r2SCAN+rVV10, against HSE06's band edges run on wurtzite InP in P63mc, interstitial H finished: ionisation energy of the defect's deepest level with respect to the closer band edge = 0.34 eV, donor CTL below the CB minimum = 0.34 eV, acceptor ionisation energy (E_A − E_V) = 1.13 eV, formation energy of H_i⁺ at the VBM = 0.98 eV